Calculated properties

With transition-state theory on r²SCAN+rVV10, we obtain for a single Mo adatom on bare NiAl(110) (remark: this method missed its lab check on barriers; functionals disagree on its spin) a single-path hopping rate in the second most favourable direction at 25 °C of 430000 s⁻¹, a single-path hopping rate in the second most favourable direction at 100 °C of 9e+06 s⁻¹, a single-path hopping rate in the second most favourable direction at 250 °C of 2.9e+08 s⁻¹ and a single-path hopping rate in the second most favourable direction at 400 °C of 2e+09 s⁻¹.